Simulation summary

- monoclinic Ba3CuSb2O9 [Cc, no. 9]: r2SCAN+U heat of formation -2.27 eV per atom
- Bi2MgMnO6 [P21/c]: HSE magnitude of the largest Mn magnetic moment within atomic spheres 2.62 Bohr magnetons
- monoclinic Pt3CuSn [C2/c, no. 15]: r²SCAN lightness (L*) 79, a* 1, b* 7, chroma in the CIE L*a*b* colour space 7
- monoclinic La8AgGa2 [C2/m, no. 12]: r²SCAN V/N 31.4 Å³ per atom
- HfIr2Si2 [P4/nmm]: r²SCAN lightness (L*) 73, a* 2, b* -2, chroma in the CIE L*a*b* colour space 2
- Rb10Se4S [I4/m]: HSE calculated Eg 2.77 eV
- triclinic C10H12Br10S8 [P-1, no. 2]: r2SCAN+rVV10 modulus of rigidity 5.4 GPa, Young's modulus 14.1 GPa, Poisson's ratio ν 0.30, mass density 2.75 g/cc, inverse volume compressibility 11.6 GPa, universal anisotropy index (5G_V/GR + KV/KR − 6) 4.1
- orthorhombic Pr2ThS5 [Pnma, no. 62]: r²SCAN (remark: 4f levels left out) calculated Eg 1.74 eV